Computed values

We ran r²SCAN on Ir_i in amorphous TiO₂ (net charge +3, mean of per-cell minimum-energy sites) (remark: a learned potential made the glass) and found that its net atomic charge of Ir from Bader analysis is 1.54 e and its N↑ − N↓ is 0.0 Bohr magnetons. We ran r²SCAN on an Ir atom occupying a Ti lattice site in TiC [Fm-3m, cubic] and found that its q_Bader(Ir) is 0.61 e, its Ir site moment, m(Ir) is 0 Bohr magnetons and its shortest Ir-C interatomic distance is 2.18 Å. When Ir_i in amorphous HfAl₂O₅ (total charge 0, sample mean over the set of cells) is calculated with r²SCAN (remark: a learned potential made the glass), the Bader atomic charge of Ir at the TS of the hop is -0.17 e, the total magnetic moment at the transition state of migration is 1 Bohr magnetons, the d_min(Ir–X), X = any atom, migration saddle point is 1.99 Å and the E_strain(TS) of the amorphous host, migration is 2.65 eV.